According to r²SCAN+rVV10, triclinic Tl₄WMoO₈ (#1) has a crystal density of 7.77 g/cm³, an energy relative to the most stable decomposition products of 0 meV atom⁻¹ and an E_coh per atom of 5.05 eV atom⁻¹.
According to r2SCAN, cubic NiSbS (#198) has a crystal density of 6.76 g/cm³, an energy relative to the most stable decomposition products of -12 meV atom⁻¹, an E_coh per atom of 3.73 eV atom⁻¹ and a DOS at the Fermi level of 0.40 per eV per atom. In the lab, it shows a density of 6.65 g/cm³ (ullmannite, specific gravity of mineral).
At the r2SCAN level, tetragonal KAg₂PS₄ (#121) shows a crystal density of 3.79 g/cm³, an energy relative to the most stable decomposition products of -19 meV atom⁻¹ and an E_coh per atom of 3.32 eV atom⁻¹.
At the r2SCAN level, rhombohedral AgPbF₃ (#161) shows a crystal density of 7.76 g/cm³, an energy relative to the most stable decomposition products of 23 meV atom⁻¹ and an E_coh per atom of 3.64 eV atom⁻¹.